| formula | case | method | remark | result |
|---|---|---|---|---|
| interstitial H near the interface of SiO2 on Si0.75Ge0.25(110) strained to Si | 9.4 Å into the Si0.75Ge0.25 from interface 2, bonded to 1 Ge + 1 Si at charge +1, bonded to 1 Si at charge -1 | TASK | one site in one model; a metastable level in HSE06; includes a wider rearrangement of the stack; its depth differs with its charge; the same calculation in HSE06 missed its lab check | E(0/-1) − E_V, with E_V of Si₀.₇₅Ge₀.₂₅ 0.26 eV |
| a Si vacancy with added 2 H near the interface of pseudomorphic Si0.75Ge0.25 on Si(001) | 3.4 Å into the Si from interface 1 | r2SCAN | one site in one model; one charge is only metastable; the same calculation in HSE06 missed its lab check | E(+1/0) − E_V, with E_V of Si₀.₇₅Ge₀.₂₅ -0.33 eV; E(-1/-2) − E_V, with E_V of Si₀.₇₅Ge₀.₂₅ 0.76 eV |